Computed values

tetragonal InAl2N2As (I-4m2) | PET-OMAD-S (machine-learned potential) | volume per atom 15.6 Å^3/atom
cubic ZrO2 (Fm-3m) | GGA-PBE | compression modulus 239 GPa [experiment: ZrO2 (cubic, Fm-3m): bulk modulus 239 GPa (film, nanostructure, nanocrystalline, 5-10 nm grains, stabilizer-free, derived from indentation, nanoindentation)]